DFT results

Task: estimate the HSE06 ΔSCF result for an N atom (bonded to 3 Si at 1.69 to 1.77 Å; 3.5 Å from the defect's centre; 0.7 Å into the amorphous Si3N4 from the interface) at an N vacancy (charge +1; 1.2 Å into the amorphous Si3N4 from the interface) in a stack of Si3N4/Si(111) stack (remark: atoms' shifts narrowly missed their lab check; one small model of the interface; atoms move off their sites).
Answer: N 1s BE shift vs. the same atom without the defect 0.45 eV